DFT results

rhombohedral Cd4SSeTe2 [#160] by Stillinger-Weber (force field) → B0 48 GPa
MgAg2SnSe3Te [Cm] by GGA-PBEsol → B0 48 GPa
monoclinic CdNb2Cl6 [#12] by rVV10 → B0 21 GPa
Cs2Fe4Se3S [Amm2] by SevenNet-l3i5 (machine-learned potential) → B0 46 GPa
tetragonal Cu2RuW [#119] by PET-OMat-S (machine-learned potential) → B0 230 GPa
CsRbHgGeSe4 [I222] by DFT-LDA → B0 27 GPa
monoclinic CdMgCa2Sr2As2Sb2 [#8] by PET-OMat-S (machine-learned potential) → B0 36 GPa
rhombohedral Ga2Mg6CaSr3 [#160] by PET-OMat-S (machine-learned potential) → B0 24 GPa
tetragonal CuSbN2 [#122] by GGA-PBEsol → B0 143 GPa
Mg4ZnS2TeSe2 [Cm] by GGA-PBEsol → B0 51 GPa
tetragonal ZnNbHf2 [#123] by GGA-PBEsol → B0 122 GPa
tetragonal SnBe2SiAs4 [#82] by GGA-PBEsol → B0 74 GPa